{"compound": "hafnium tin phosphide (Hf2SnP)", "space_group": "P6_3/mmc, no. 194", "method": "r2SCAN", "plasma energy [eV]": 4.21, "√⟨v_F²⟩ [×10⁵ m/s]": 4.32, "ρλ [×10⁻¹⁶ Ω m²]": 13.3, "plasma frequency along the direction where it is lowest [eV]": 3.84, "ħω_p (max) [eV]": 4.38, "ρλ along the most favorable axis [×10⁻¹⁶ Ω m²]": 12.1}
{"compound": "Hf3Mn2Rh intermetallic", "space_group": "P4/mmm, no. 123", "method": "r2SCAN", "crystallographic density Dx [g cm⁻³]": 12.9}